DFT results

We ran ωB97M-V//ωB97X-D3(BJ) on the gas-phase dissociation HfF3(NMe2)⁺ → HfF3 + NMe2⁺ (remark: not checked against measurements; a structure keeps a stray imaginary mode; a ground state's spin is unsure; the ion is taken intact, though it has a lower isomer) and found that its dissociation energy at 0 K is 4.42 eV.

We ran PBE0-D3(BJ)//ωB97X-D3(BJ) on the process TiHF3(g) + e⁻ → TiHF2(g) + F⁺(g) + 2e⁻ (remark: not checked against measurements) and found that its thermochemical threshold energy at 0 K is 23.25 eV.

We ran r²SCAN on an O atom (bonded to 2 Ga and 1 Zn; 3.71 Å from the defect) at interstitial H (charge +1; as a hydroxyl; nearest metals Ga at 2.4 Å, In at 2.7 Å, In at 2.7 Å, Ga at 3.0 Å and Zn at 3.3 Å) in amorphous In-Ga-Zn oxide (In:Ga:Zn = 1:3:2) (remark: not checked against measurements; a learned potential made the glass; without the cell's charged background, about 0.2 eV higher per unit of positive charge; with the core hole its sign may differ) and found that its initial-state O 1s binding-energy shift (relative to its element's mean in the defect-free film) is 0.62 eV and its initial-state O 1s binding-energy shift (relative to the same atom without the defect) is 0.07 eV.

When wurtzite-structure Al0.75Sc0.25N with 18.8% cation-site occupancy by hafnium and 6.25% charge-compensating metal-site vacancies (σ = 0, monodomain, single SQS configuration, Al24Sc12Hf9N48) is calculated with HSE (remark: not checked against measurements), the piezoelectric constant e33 is 4.31 C/m², the piezoelectric constant e31 is -0.71 C/m², the piezoelectric constant e15 is -0.01 C/m² and the piezoelectric constant e31,f of a clamped film is -4.43 C/m².

We ran B2GP-PLYP-D3(BJ)//ωB97X-D3(BJ) on the gas-phase dissociation MgCp(NCO) → MgCp + NCO (remark: not checked against measurements) and found that its bond dissociation energy at 0 K is 4.97 eV.

When an N atom (in a molecule with no bond to the surface; bonded to 2 C and Si) of intact adsorbed SiH(NMe2)3 on am-SiO2 with a surface OH concentration of 4.1 per nm² (θ = 0.69 nm⁻²) is calculated with r2SCAN ΔSCF on r2SCAN+rVV10 geometries (remark: not checked against measurements; one small patch, and a learned potential made the glass; the surface is metastable, as it has a lower form), the core-level N 1s binding-energy shift (relative to N bonded to 2 C and Si in gaseous SiH(NMe2)3) is 0.23 eV, the initial-state part of the N 1s shift (relative to N bonded to 2 C and Si in gaseous SiH(NMe2)3) is 0.90 eV and the final-state (screening) part of the N 1s shift (relative to N bonded to 2 C and Si in gaseous SiH(NMe2)3) is -0.67 eV.

When the reaction Ga* + 3 F* + 2 HCOOH(g) → Ga vacancy + GaF(HCOO)2(g) + 2 HF(g) at a top Ga atom (originally bonded to 5 F) on fivefold site on the (01-12) surface of GaF3 (lateral cell area of 2.01 nm²) is calculated with HSE06-D3(BJ)//r2SCAN+rVV10 (remark: r2SCAN+rVV10 missed its lab check on which materials etch), the overall reaction energy per atom removed is 3.70 eV.

We ran r2SCAN+rVV10//rev-vdW-DF2 on CH3 on the Si-terminated (110) surface of Mo5Si3 (remark: the same calculation in rev-vdW-DF2 missed its lab check) and found that its adsorption energy (negative if bound) is -2.26 eV and its formation energy (against CH4(g) and H2(g)) is 0.09 eV.